DFT results

Q: What does RPBE give for an isolated Ru adatom at the A-type step (square microfacet) of Ru(0001), with every third edge site occupied by Zn (remark: the adatom is metastable, as it's lower once it enters or rearranges the surface; the added element's arrangement is assumed)?
A: The step attachment energy at the ascending step edge, relative to the terrace (negative if bound to the step) is -0.954 eV.

Task: estimate the r2SCAN+rVV10 result for the reaction Si-Si + H2 → Si-H + H-Si of one molecule with one Si-Si bond in amorphous Si:H at 10 at.% H concentration (cell composition H$_{12}$Si$_{108}$) (single site chosen for low TS energy: bond length 2.37 Å, attacked Si bound to 4 Si, leaving Si bound to 4 Si at 84°, 121° and 131° to the reacting bond) (remark: barely checked against measurements; a learned potential made the glass; other bonds change too; some cells of the glass have a lower form; probably about 0.2 eV too low, to judge by coupled cluster on molecules; the highest of 2 saddles; a higher saddle may lie on the way).
Answer: TS energy (relative to the isolated molecule and bare glass) 1.06 eV

Q: What does rev-vdW-DF2//r2SCAN+rVV10 give for the reaction Mo(PhEt)2 → Mo(PhEt)* + PhEt* (Mo(PhEt)2 = bis(ethylbenzene)molybdenum) at a full inhibitor layer of ethanol (bound by EtOH → C2H5O* + ½ H2; 5.9 per nm²) on Mo (110), bare (surface cell area 1.54 nm²) (remark: not checked against measurements; the inhibitors move aside, over an unknown barrier)?
A: The energy of the adsorbed products relative to the separated reactants is 0.20 eV.

Q: What does B2GP-PLYP-D3(BJ)//ωB97X-D3(BJ) give for the gas-phase dissociative ionization e⁻ + PhNHMe → C6H6N⁺ (SMILES [NH]c1ccccc1) + CH3 + 2 e⁻ (parent molecule: N-methylaniline) (remark: this method's mean absolute error is over its lab check's limit)?
A: The 0 K thermochemical threshold energy is 10.97 eV.

Task: estimate the ωB97M-V/SMD//B3LYP-D4 result for the aqueous cleavage of the Si-Si bond of Si(SiH3)2(OH)-SiH3 (a cluster model of silicon) by OH⁻ with N(CH3)4⁺ (3 further explicit waters, etchant at 1 mol/L, its parts already together, associative path) (remark: this method missed its lab check).
Answer: electronic energy of the post-reactive complex measured from the reactants at infinite separation -161.2 kJ/mol

Q: What does transition-state theory on ωB97M-V//r2SCAN+rVV10 give for butanethiol adsorbed on (101) surface of α-cristobalite SiO$_{2}$ with 4.9 single Si-OH groups per nm² (surface cell area 1.63 nm²) (remark: not checked against measurements)?
A: The Arrhenius activation energy E$_{a}$,des for desorption of the intact molecule, T = 250 °C is 0.56 eV, the common logarithm of k$_{des}$ in s⁻¹ for the molecularly adsorbed species leaving intact at 150 °C is 10.8, the common logarithm of k$_{des}$ in s⁻¹ for the molecularly adsorbed species leaving intact at 250 °C is 12.1 and the common logarithm of k$_{des}$ in s⁻¹ for the molecularly adsorbed species leaving intact at 350 °C is 12.9.

Task: estimate the r²SCAN result for an In atom (bonded to 6 O; to 5 O without the defect; 3.98 Å from the defect) at interstitial H (charge -1; as H on metal; nearest metals In at 1.7 Å, In at 2.2 Å, Zn at 2.3 Å, Zn at 3.4 Å and In at 3.5 Å) in amorphous In-Ga-Zn oxide (In:Ga:Zn = 10:1:1) (remark: not checked against measurements; a learned potential made the glass; usually not the lowest form at this charge; includes a lasting rearrangement of the glass; without the cell's charged background, about 0.2 eV higher per unit of positive charge; with the core hole its sign may differ).
Answer: In 1s XPS binding energy shift (initial-state approximation) referenced to the mean of all In sites in the defect-free film -0.02 eV and In 1s binding energy shift without final-state effects, relative to the same atom in the absence of the defect -0.05 eV

Task: estimate the r2SCAN-D4//ωB97X-D3(BJ) result for the gas-phase dissociative electron attachment e⁻ + RuMeCl2 → RuMeCl + Cl⁻ (remark: not checked against measurements; a ground state's spin is unsure).
Answer: 0 K thermochemical threshold energy 0.32 eV

Task: estimate the r²SCAN result for a Zn atom (bonded to 4 O; to 5 O without the defect; 3.24 Å from the defect) at interstitial H (charge -1; as H on metal; nearest metals Ga at 1.6 Å, Ga at 2.9 Å, Ga at 3.1 Å, In at 3.2 Å and In at 3.2 Å) in amorphous InGaZnO_x (In/Ga/Zn molar ratio 1/4/1) (remark: not checked against measurements; a learned potential made the glass; usually not the lowest form at this charge; includes a lasting rearrangement of the glass; without the cell's charged background, about 0.2 eV higher per unit of positive charge; with the core hole its sign may differ).
Answer: Zn 1s XPS binding energy shift (initial-state approximation) referenced to the mean of all Zn sites in the defect-free film 0.12 eV and Zn 1s binding energy shift without final-state effects, relative to the same atom in the absence of the defect 0.05 eV

Q: What does LAK give for an oxygen vacancy in a stack of (010)-oriented monoclinic ZrO$_{2}$ between two TiN(001) electrodes (in the m-ZrO$_{2}$ dielectric, 4.6 Å from the terminating plane of the electrode at interface 1, first shell of 3 Zr, density per area 9.2×10¹³ cm⁻²) (remark: one site in one model; includes another atom's leaving its site; not checked against measurements)?
A: The E$_{f}$(E$_{F}$,electrode) relative to molecular O$_{2}$ is 5.96 eV, the scavenging energy to move this site's O into the electrode (negative if favourable) (on an inner site of the electrode's N in its middle plane, which is pushed towards the interface or into it) is 7.59 eV, the E$_{scav}$(O), this site → pre-existing V_N in the electrode (negative = exothermic) is 1.49 eV and the interface segregation energy of O from this site, nearer interface (negative if favourable) is 0.39 eV.

Q: What does PBEsol give for nitrogen at an interstitial site (N$_{i}$) in alpha-titanium (lowest-energy state along the hop path) (remark: this method missed its lab check)?
A: The relaxation volume is 4.8 Å3.

Q: What does DD-RSH-CAM give for P on S's site in 2H-WS2 [P63/mmc] (remark: this method missed its lab check)?
A: The q$_{max}$ (stable charge states) is 0.00 e and the lowest stable charge state q is -1 e.

Q: What does r2SCAN + a Boltzmann-Landauer line model give for a polycrystalline θ-CuAl2 interconnect line with a 0.5 nm nonconducting liner (aspect ratio 2, 295 K, diffuse walls, grain length = line width) (remark: not checked against measurements; some of the line model's inputs missed their lab checks; the grain boundaries' resistance may not be converged)?
A: The normalized line resistance R/L for a 8 nm trench width is 2430 Ω/μm, the normalized line resistance R/L for a 10 nm trench width is 1240 Ω/μm, the normalized line resistance R/L for a 15 nm trench width is 386 Ω/μm, the normalized line resistance R/L for a 20 nm trench width is 175 Ω/μm and the normalized line resistance R/L for a 50 nm trench width is 17.2 Ω/μm.

Task: estimate the RPBE on rescaled r2SCAN geometries result for an excess hydrogen atom in a-Ti$_{35}$Al$_{15}$N$_{50}$ (in one cell, at the most stable site, with nearby atoms Al 1.84, Ti 1.92, Ti 2.06 Å away, without zero-point energy) (remark: not checked against measurements; a learned potential made the glass).
Answer: lowest site solution energy per atom referenced to gaseous H$_{2}$ -0.50 eV

Q: What does B3LYP-D4/C-PCM give for TS1 for Si–O cleavage by H$_{3}$PO$_{4}$ in the SiO$_{2}$ cluster model SiF$_{3}$-OSi(OH)$_{3}$ in aqueous solution (3 further explicit waters, etchant at 1 mol/L, associative path; at this point: Si-O forms and H transfer)?
A: The r(Si–O_leaving) is 1.600 angstrom, the abs(ν$_{imag}$) is 168 1/cm, the forming Si–O bond distance is 2.247 angstrom and the bond angle between the attacking and departing groups is 85 degrees.

Q: What does ωB97M-V//ωB97X-D3(BJ) give for the gas-phase dissociation Si(NMe2)(OMe)⁺ → Si(NMe2)⁺ + OCH3 (remark: not checked against measurements)?
A: The fragmentation energy at 0 K is 2.72 eV.

Q: What does r2SCAN+rVV10 give for one adsorbed silver atom on a dimerized Si(100)-(2×1) surface whose dimer atoms each carry a single hydrogen atom (non-reacted adsorption configuration) (remark: this method missed its lab check)?
A: The −E$_{ads}$, relative to the free atom (positive for stable adsorption) is 1.20 eV.

Q: What does r²SCAN give for V_O with added F near the a-HfO$_{2}$/a-InGaZn$_{4}$O$_{7}$ interface (0.9 Å from interface 2 on the amorphous InGaZn$_{4}$O$_{7}$ side) (remark: one site in one model; not checked against measurements)?
A: The binding energy (positive if bound) relative to interstitial F 6.1 Å into the amorphous InGaZn$_{4}$O$_{7}$, Fermi level at mid-gap of amorphous InGaZn$_{4}$O$_{7}$ is 3.08 eV and the fluorine binding energy with respect to interstitial F 6.1 Å into amorphous InGaZn$_{4}$O$_{7}$ (positive = bound), Fermi level at the conduction-band minimum of amorphous InGaZn$_{4}$O$_{7}$ is 1.99 eV.

Q: What does HSE06 give for sulfur incorporated on the oxygen sublattice (S$_{O}$) in monoclinic zirconium dioxide [P2$_{1}$/c] (3-coordinate O site, mean O–Zr bond length 2.09 Å, spin-only moments 0 μB (charge +4) and 1 μB (charge +3)) (remark: it has rearranged away from the named sites; one charge is never the lowest (negative U); one vibration describes it poorly; such barriers missed their lab check, and real ones can be far lower)?
A: The classical barrier for electron capture at charge state +4 (configuration-coordinate diagram) is 1.04 eV and the Marcus-theory energy barrier to electron capture, initial charge +4 is 0.06 eV.

Task: estimate the ωB97X-D3(BJ) result for gaseous GaHEt (name: ethylhydridogallium).
Answer: Hirshfeld atomic charge of Ga 0.29 e, Hirshfeld charge of the monatomic H ligand on the Ga center -0.14 e, Hirshfeld partial charge on the ethyl (Et) ligand -0.15 e, Hirshfeld spin density on Ga 0.74, Hirshfeld spin population on the terminal H atom bonded to the central Ga 0.10 and ethyl group Hirshfeld spin population 0.16

Task: estimate the r²SCAN result for the magnesium-hydrogen pair (Mg$_{Si}$–H$_{i}$) in β-silicon nitride [P6$_{3}$/m] (charge -1, C1 symmetry, atom: the defect's H, with 1 N as neighbours) (remark: further local modes may be missing).
Answer: H...N separation to the closest acceptor toward which the N-H bond is directed 1.73 angstrom, R(N···N) to the nearest acceptor faced by the N–H group 2.77 angstrom and donor–hydrogen–acceptor angle for N–H and the nearest acceptor it faces (N) 169 degrees

Task: estimate the rev-vdW-DF2 result for one nitrogen atom incorporated on the nickel sublattice of NiSi at 4.0 Å below the Ni/Si-terminated (111) face (c > a > b cell setting, N does not stay on the site when relaxed).
Answer: perpendicular height of nitrogen measured from the outermost atoms of the clean surface -3.57 angstrom, deviation of the nitrogen atom from the regular lattice position 1.13 angstrom, distance from the nitrogen atom to its nearest silicon neighbor 1.80 angstrom, distance from the nitrogen atom to its nearest nickel neighbor 1.95 angstrom, atoms-in-molecules (AIM) charge of nitrogen -2.09 e and max. host atom displacement 0.42 angstrom

Q: What does HSE06 on r2SCAN geometries give for a Ga atom (bonded to 4 O at 1.85 to 1.91 Å) in InGaZnO$_{4}$ (amorphous, quench rate = 270 K/ps) (melt-quench model no. 5, without defects) (remark: such values missed their lab check; a learned potential made the glass)?
A: The ⁷¹Ga C_Q is 14.0 MHz.

Q: What does ωB97M-V//ωB97X-D3(BJ) give for the process e⁻ + NHBr$_{2}$ → NHBr⁻ + Br (DEA, gas phase, product anion as loosely associated fragments) (remark: not checked against measurements)?
A: The 0 K thermochemical threshold energy is -0.02 eV.

Task: estimate the r²SCAN result for Hf$_{0.5}$Zr$_{0.5}$O$_{2}$ in the tetragonal P42/nmc structure with Lu replacing 12.5% of the cations, charge-balanced by vacancies on 3.12% of the O sites (fully relaxed Hf$_{14}$Zr$_{14}$Lu$_{4}$O$_{62}$ supercell, one special quasi-random structure) (remark: the same calculation in r2SCAN+rVV10 missed its lab check).
Answer: average low-frequency dielectric constant at constant strain 32.6, smallest principal component of the clamped static dielectric tensor 25.2, intermediate principal static dielectric constant at constant strain 35.2 and largest principal static relative permittivity ε^S 37.5

Q: What does ωB97M-V//ωB97X-D3(BJ) give for the gas-phase dissociation GaF3(py)⁺ (in loosely held pieces) → GaF3⁺ + pyridine (py: pyridine) (remark: not checked against measurements)?
A: The fragmentation energy at 0 K is 4.99 eV.

Task: estimate the HSE06 on r2SCAN geometries result for an In atom (bonded to 6 O and 1 H; to 6 O without the defect; 2.04 Å from the defect) at interstitial H (charge -1; as H on metal; nearest metals In at 1.9 Å, In at 2.0 Å, Ga at 2.8 Å, In at 3.0 Å and In at 3.1 Å) in amorphous InGaZnO_x (In/Ga/Zn molar ratio 4/1/1) (remark: such values missed their lab check, which had only other elements; a learned potential made the glass; usually not the lowest form at this charge; the sign means little, as η is near 1).
Answer: ¹¹⁵In C_Q 194 MHz

Q: What does transition-state theory on r2SCAN-D4//PBE0-D3(BJ) give for the gas-phase reaction GaH2(OEt) → GaH + EtOH (remark: not checked against measurements)?
A: The common logarithm of the unimolecular rate coefficient in the high-pressure limit (s⁻¹), 200 °C is -10.8, the common logarithm of the unimolecular rate coefficient in the high-pressure limit (s⁻¹), 300 °C is -6.6 and the common logarithm of the unimolecular rate coefficient in the high-pressure limit (s⁻¹), 400 °C is -3.6.

Task: estimate the r2SCAN+rVV10 result for ferroelectric t-BaTiO$_{3}$(001) (P4mm) between (001)-oriented palladium plates with no voltage across them (17 cation planes thick, ending in TiO2, fcc Pd strained to fit the film, abrupt single-domain model) (remark: not checked against measurements).
Answer: min. principal electrode strain for lattice matching to the film (tensile > 0) 1.7 % and max. principal electrode strain for lattice matching to the film (tensile > 0) 1.7 %

Q: What does B2GP-PLYP-D3(BJ)//ωB97X-D3(BJ) give for the reaction CF$_{3}$COOH(g) → CF$_{3}$CO$_{2}$(g) + H(g) (parent molecule: trifluoroacetic acid) (remark: not checked against measurements)?
A: The dissociation energy at 0 K is 4.68 eV.

Q: What does scalar-relativistic ωB97M-V give for an isolated Br⁰–Pd⁰ atom pair (vs. E$_{cm}$, classical scattering on the repulsive part of V(r), lowest state found) (remark: not checked against measurements)?
A: The momentum-transport cross section for collisions at 100 eV is 4.53 Å², the momentum-transport cross section for collisions at 300 eV is 2.96 Å², the momentum-transport cross section for collisions at 1000 eV is 1.65 Å² and the momentum-transport cross section for collisions at 3000 eV is 0.863 Å².

Q: What does transition-state theory on rev-vdW-DF2//r2SCAN+rVV10 give for tetrakis(ethylmethylamido)hafnium adsorbed on a full inhibitor layer of 3-hexyne (bound by hexyne → C6H9* + ½ H2; 2.7 per nm²) on Cu (111), bare (10 Pa gas pressure, 1.48 nm² cell) (remark: not checked against measurements; with estimated vibrations)?
A: The log10(θ) at adsorption-desorption equilibrium for the intact molecule, 250 °C, reactions ignored is -11.0.